{"compound": "triclinic B2 S6 Si1 Sr1", "space_group": "P1", "system": "cell parameters taken from BaB2SiS6", "method": "DFT (r2SCAN)", "lowest zone-center optical phonon frequency (negative if imaginary) [cm⁻¹]": 66.57, "one-third of the trace of the high-frequency dielectric tensor": 5.303, "static refractive index n(0) averaged over directions": 2.303}
{"compound": "Y2Rh2Cu", "space_group": "Immm", "method": "PET-OMat-S (machine-learned potential)", "lowest zone-center optical phonon frequency (negative if imaginary) [cm⁻¹]": 96.73}
{"compound": "rhombohedral Al5 W1", "space_group": "R32", "method": "hybrid DFT (HSE06)", "lowest zone-center optical phonon frequency (negative if imaginary) [cm⁻¹]": 158.0}
{"compound": "tetragonal Ga1 Hf2 Sb3", "space_group": "P-4m2", "system": "P = 3 GPa", "method": "hybrid DFT (HSE06)", "lowest zone-center optical phonon frequency (negative if imaginary) [cm⁻¹]": 82.57}
{"compound": "tetragonal Al1 B4 N5", "space_group": "I-4", "system": "P = 8 GPa", "method": "DFT-PBEsol", "lowest zone-center optical phonon frequency (negative if imaginary) [cm⁻¹]": 455.8, "directionally averaged lattice thermal conductivity κL at 300 K [W/(m K)]": 215.9, "lattice thermal conductivity perpendicular to the c axis at 300 K [W/(m K)]": 216.5, "lattice thermal conductivity κL along c at 300 K [W/(m K)]": 214.8, "κl,avg (300 K, no isotope scattering) [W/(m K)]": 233.2}
{"compound": "monoclinic F8 Mg1 Nb1 O2 V1", "space_group": "Cm", "system": "under uniaxial strain of +3.6% in the [100] direction", "method": "rVV10", "lowest zone-center optical phonon frequency (negative if imaginary) [cm⁻¹]": 44.18}
{"compound": "hexagonal Ag1 C1 Nb2", "space_group": "P6_3/mmc", "method": "PET-OMat-S (machine-learned potential)", "lowest zone-center optical phonon frequency (negative if imaginary) [cm⁻¹]": 44.27}
{"compound": "AgAlS2", "space_group": "P3m1", "system": "+0.5% biaxial strain in the (10-10) plane", "method": "hybrid DFT (HSE06)", "lowest zone-center optical phonon frequency (negative if imaginary) [cm⁻¹]": 27.81}
{"compound": "tetragonal ordered Hg0.8Cd0.2S", "space_group": "I-4m2", "method": "PET-OMAD-S (machine-learned potential)", "lowest zone-center optical phonon frequency (negative if imaginary) [cm⁻¹]": 19.29, "directionally averaged lattice thermal conductivity κL at 300 K [W/(m K)]": 0.836, "lattice thermal conductivity perpendicular to the c axis at 300 K [W/(m K)]": 0.879, "κl,avg (300 K, no isotope scattering) [W/(m K)]": 0.839}
{"compound": "orthorhombic B1 Co1", "space_group": "Pnma", "system": "biaxially strained by +3% in the (010) plane", "method": "DFT-PBEsol", "lowest zone-center optical phonon frequency (negative if imaginary) [cm⁻¹]": 183.7}
{"compound": "rhombohedral As2 Na4 Zn1", "space_group": "R-3m", "system": "biaxially strained by -2.4% in the (0001) plane", "method": "DFT (r2SCAN)", "lowest zone-center optical phonon frequency (negative if imaginary) [cm⁻¹]": 43.10}
{"compound": "Be2Zn3STe4", "space_group": "R3m", "method": "DFT (r2SCAN)", "lowest zone-center optical phonon frequency (negative if imaginary) [cm⁻¹]": 32.76, "one-third of the trace of the high-frequency dielectric tensor": 7.095, "static refractive index n(0) averaged over directions": 2.664}
{"compound": "LiMgPdSn-type MnFeCoSi", "method": "BEEF-vdW", "lowest zone-center optical phonon frequency (negative if imaginary) [cm⁻¹]": 258.0}
{"compound": "orthorhombic Fe2 Mn1", "space_group": "Cmcm", "system": "biaxially strained by +2.4% in the (100) plane", "method": "DFT-PBEsol", "lowest zone-center optical phonon frequency (negative if imaginary) [cm⁻¹]": 160.8}
{"compound": "YHfNbO6", "space_group": "P-31c", "method": "DFT (r2SCAN)", "lowest zone-center optical phonon frequency (negative if imaginary) [cm⁻¹]": 54.60, "one-third of the trace of the high-frequency dielectric tensor": 4.383, "static refractive index n(0) averaged over directions": 2.094, "optical birefringence (extraordinary minus ordinary)": -0.233}
{"compound": "tetragonal As2 Hf1 Ir2 Zr1", "space_group": "P-4m2", "method": "DFT-PBEsol", "lowest zone-center optical phonon frequency (negative if imaginary) [cm⁻¹]": 104.9}
{"compound": "tetragonal Ba1 S4 W1", "space_group": "I4_1/amd", "method": "vdW-DF3-opt1", "lowest zone-center optical phonon frequency (negative if imaginary) [cm⁻¹]": -47.03}
{"compound": "rhombohedral Pb3 Se4 Sn1", "space_group": "R-3m", "system": "biaxially strained by -1% in the (0001) plane", "method": "GFN1-xTB (tight binding)", "lowest zone-center optical phonon frequency (negative if imaginary) [cm⁻¹]": 23.40}
{"compound": "TaRuNiAl", "space_group": "F-43m", "method": "PET-OMat-S (machine-learned potential)", "lowest zone-center optical phonon frequency (negative if imaginary) [cm⁻¹]": 139.7}
{"compound": "hexagonal SrAl2O4", "space_group": "P6_322", "system": "cell parameters taken from BaAl2O4", "method": "DFT-PBEsol", "lowest zone-center optical phonon frequency (negative if imaginary) [cm⁻¹]": -106.0}
{"compound": "α-quartz GeO2", "space_group": "P3_121", "system": "biaxially strained by +3% in the (0001) plane", "method": "PET-OMAD-S (machine-learned potential)", "lowest zone-center optical phonon frequency (negative if imaginary) [cm⁻¹]": 106.7}
{"compound": "orthorhombic Ag1 Ba1 Pd2 Pt2", "space_group": "Imm2", "method": "DFT-PBEsol", "lowest zone-center optical phonon frequency (negative if imaginary) [cm⁻¹]": 43.54}
{"compound": "tetragonal Ga2 Rh1 Sc3", "space_group": "P4/mmm", "method": "PET-OMat-S (machine-learned potential)", "remark": "doubtful: it relaxed to a cell whose proportions differ from the given one's by over 8%", "lowest zone-center optical phonon frequency (negative if imaginary) [cm⁻¹]": 89.67}
{"compound": "orthorhombic Al1 As1 In3 P3", "space_group": "Amm2", "system": "(010) biaxial strain, ε∥ = +2.4%, ε⊥ = 0", "method": "DFT (r2SCAN)", "lowest zone-center optical phonon frequency (negative if imaginary) [cm⁻¹]": 57.42}
{"compound": "trigonal As2 C2 Mo1 Ti3", "space_group": "P3m1", "method": "PET-OMat-S (machine-learned potential)", "lowest zone-center optical phonon frequency (negative if imaginary) [cm⁻¹]": 114.0}
{"compound": "chalcopyrite BeSiN2", "method": "DFT (r2SCAN)", "lowest zone-center optical phonon frequency (negative if imaginary) [cm⁻¹]": 456.9, "directionally averaged lattice thermal conductivity κL at 300 K [W/(m K)]": 177.3, "lattice thermal conductivity perpendicular to the c axis at 300 K [W/(m K)]": 166.6, "lattice thermal conductivity κL along c at 300 K [W/(m K)]": 198.8, "κl,avg (300 K, no isotope scattering) [W/(m K)]": 185.6}
{"compound": "tetragonal Ca6 Cd3 In2 Mg1", "space_group": "I4mm", "method": "SevenNet-0 (machine-learned potential)", "lowest zone-center optical phonon frequency (negative if imaginary) [cm⁻¹]": 34.57}
{"compound": "orthorhombic Ga5 Mg2 Zn1", "space_group": "Cmmm", "method": "PET-MAD-S 1.6 (machine-learned potential)", "lowest zone-center optical phonon frequency (negative if imaginary) [cm⁻¹]": 22.81}
{"compound": "orthorhombic Au1 C1 N1 O1", "space_group": "Cmcm", "method": "MACE-MPA-0+D3(BJ) (machine-learned potential)", "lowest zone-center optical phonon frequency (negative if imaginary) [cm⁻¹]": 43.88}
{"compound": "hexagonal Au1 O2 Sc1", "space_group": "P6_3/mmc", "system": "biaxially strained by -1% in the (0001) plane", "method": "DFT-PBEsol", "lowest zone-center optical phonon frequency (negative if imaginary) [cm⁻¹]": 47.09, "directionally averaged lattice thermal conductivity κL at 300 K [W/(m K)]": 11.79, "lattice thermal conductivity perpendicular to the c axis at 300 K [W/(m K)]": 10.72, "lattice thermal conductivity κL along c at 300 K [W/(m K)]": 13.92, "κl,avg (300 K, no isotope scattering) [W/(m K)]": 11.79}
{"compound": "monoclinic Cu1 Nb1 O3", "space_group": "C2/m", "system": "biaxially strained by +1.6% in the (001) plane", "method": "DFT-PBEsol", "lowest zone-center optical phonon frequency (negative if imaginary) [cm⁻¹]": 35.54}
{"compound": "monoclinic Si2 W1 Zr1", "space_group": "P2_1/m", "method": "DFT-PBEsol", "lowest zone-center optical phonon frequency (negative if imaginary) [cm⁻¹]": 116.6, "electron-phonon coupling parameter": 0.615, "electron MFP at 300 K [nm]": 5.165}